Computed values

| Compound | Symmetry | System | lab value | Method | Remark | Result |
|---|---|---|---|---|---|---|
| PbCdNa2 | F-43m | (110) surface plane, 8.0 Å thin film | - | LDA | doubtful: it includes the strain energy of another functional's geometry | specific surface energy 0.6 J m⁻² |
| ZnSiO3 (zinc metasilicate) | C2/m | (100) surface plane, 5.9 Å thin film | - | AM05 | - | computed smallest direct gap 3.175 eV |
| Mo3Mn3Pt2 | P-6m2 | Ga substituting for Pt (site 1 of 2), 16.7% Ga | - | PBEsol | - | average DOS within approximately ±0.4 eV of the Fermi level 0.876 states/eV per atom |
| rhombohedral elemental bismuth | - | - | a = 4.546, c = 11.862 Å (hexagonal axes, 298 K, asymmetric X-ray film method), density 9.7 g/cm³ | PBE | - | a-axis length 4.581 Å; unit-cell edge length c 12.11 Å; calculated density 9.458 g cm⁻³; average nearest-neighbor distance 3.106 Å; minimum nearest-neighbour distance 3.106 Å |
| LuSH | P4/nmm | neutral vacant H site, supercell of 24 atoms | - | r2SCAN+D3(BJ) | doubtful: the moment doesn't fit the electron count, so bands are partly filled on this k-mesh | total spin magnetic moment of the cell 0.852 Bohr magnetons; largest on-site spin moment 0.028 Bohr magnetons |
| Ca2AgGe | Amm2 | (010) surface, 5.8 Å film | - | PET-OMAD-S (machine-learned potential) | - | specific surface energy 0.7 J m⁻² |
| ordered Zr0.5Ti0.5Sn | Pmn21 | - | - | PET-MAD-S 1.6 (machine-learned potential) | - | K_0 97 GPa |
| Ga3Al2P3As2 | Cm | Sn substituting for Al (next to 1 As and 3 P), 1 in 6 | - | LAK | doubtful: it includes the strain energy of another functional's geometry | substitution energy E_sub 2.6 eV |